Computed values

compound, symmetry, method, result
C₁₃H₂₀BrNO₄, "P1̄, No. 2", r2SCAN + SOC, hole-band spin splitting 0.00 meV; coefficient α of the SOC-induced valence-band spin splitting 0.00 eV Å; spin splitting ΔCB 0.00 meV; spin-splitting parameter α of the conduction band 0.00 eV Å
cadmium antimonide CdSb₂, "I4₁22, No. 98", r2SCAN+rVV10, average electron effective mass 0.14 m0
Nb₆Cr₅Al intermetallic, "Immm, No. 71", r²SCAN, incompressibility 158 GPa
La₂ZnGa₃ intermetallic, "Fmmm, No. 69", r²SCAN, μ_0M_s 0.028 T; spin polarization ratio at the Fermi level 3 %